First-principles data

With PET-OMat-S (machine-learned potential), we obtain for Hf3Ti2WN6 [Pm] (remark: without LO-TO splitting) a maximum zone-center phonon frequency (no LO-TO splitting) of 600 cm^-1.
With DFT-PBEsol, we obtain for SmAuSn [P63mc, no. 186] a calculated band-gap energy of 0.00 eV.
With DFT (LDA), we obtain for ordered YSc0.5In0.5N2 [Pmmm, no. 47] a harmonic mean of the directional hole effective masses of 0.314 m0.
Calculations on MnOsPtGa [R3m, no. 160] (uniaxially strained by +3% along [0001]) with DFT-PBE yield a unit-cell parameter a of 4.288 Å, a length of lattice vector c of 10.94 Å, a crystallographic density Dx of 14.58 g cm⁻³, an avg. NN distance rNN of 2.635 Å, a minimum first-shell coordination distance d_min of Os of 2.631 Å and a longest Os–neighbour distance in the first coordination sphere of 2.759 Å.
With DFT (r2SCAN), we obtain for HfNiSi [F-43m] (+3% biaxial strain in the (001) plane, other dimensions held) (remark: doubtful) an electron effective mass of 0.77 m0.
Calculations on BaCaMgTeO6 [F-43m] (on the lattice of BaSrMgTeO6) with DFT-PBE yield an electron effective mass of 0.34 m0.
Calculations on RbAgO [I4/mmm, no. 139] with HSE06@PBE yield a calculated band-gap energy of 3.02 eV.
Calculations on PtNi3Ge2Si2 [Pm] with DFT (r2SCAN) yield a heat of formation of -0.42 eV/atom.
With DFT-PBEsol, we obtain for K4PtNi [R-3m, no. 166] (+2% [1-100] uniaxial strain, lateral dimensions fixed) a net magnetization of 0.01 μB/atom.
Calculations on Li2HgSn [F-43m, no. 216] with PET-MAD-S 1.6 (machine-learned potential) yield a heat of formation of -0.35 eV/atom.
Calculations on Pb2HfTiO6 [P4mm] (-0.8% biaxial strain in the (110) plane) with DFT-PBEsol yield a unit-cell parameter a of 5.624 Å, a length of lattice vector c of 4.154 Å, a crystallographic density Dx of 9.312 g cm⁻³, an avg. NN distance rNN of 2.042 Å, a minimum first-shell coordination distance d_min of Pb of 2.535 Å and a longest Pb–neighbour distance in the first coordination sphere of 2.850 Å.
When unstrained TiO2 (anatase, I41/amd) is measured, the electron mass is 1 m_e (approximate). Calculations on rutile TiO2 [P42/mnm] (+1.8% shear strain between [110] and [001]) with WC (remark: doubtful) yield an electron effective mass of 0.85 m0.
With DFT-PBEsol, we obtain for ordered Ge0.5Si0.5O2 [P21, no. 4] a minimum first-shell coordination distance d_min of Ge of 1.742 Å and a longest Ge–neighbour distance in the first coordination sphere of 1.755 Å.
With DFT-PBE, we obtain for Ba2TiVS6 [P-3m1] (+2.25% biaxial strain in the (0001) plane) (remark: doubtful) an electronic density of states near the Fermi level (within about 0.2 eV) of 0.338 states/eV per atom.
With DFT-PBE, we obtain for ordered Sc0.5In0.5N [R-3m, no. 166] a lowest zone-center optical phonon frequency (negative if imaginary) of 123.8 cm^-1, a ⟨ε∞⟩ of 9.253, a n_avg (long-wavelength limit, mean over directions) of 3.042 and a birefringence (ne − no) of -0.065.
Calculations on WC-type TaN with revPBE yield an electronic density of states near the Fermi level (within about 0.2 eV) of 0.034 states/eV per atom.